DFT results

Crystal & Symmetry & Method & Result \\
\hline
RhSnTe & P21/c & r2SCAN & average on-site force constant of Rh 191 N/m; average on-site force constant of Sn 146 N/m; average on-site force constant of Te 143 N/m \\
CrO(PO4) & Pnma & r²SCAN+U & average on-site force constant of Cr 702 N/m; average on-site force constant of P 938 N/m; average on-site force constant of O 350 N/m \\